With DFT-PBEsol, we obtain for the (110) face of CaMgLaAg (P4mm) (8.0 Å film) a surface energy of 0.80 J/m2.
With DFT-HSE06, we obtain for the (001) face of W3GaAl3Ge2 (C2) (20.0 Å film) a work function of 4.45 eV.
Calculations on potassium bisulfide (Pmc21) with evGW0@r²SCAN yield a computed band gap of 6.14 eV.
Calculations on a 2D sheet of CdI2-type silicon disulfide (3 layers) with rMS-RPBEl yield a mean electron effective mass of 0.27 m_e.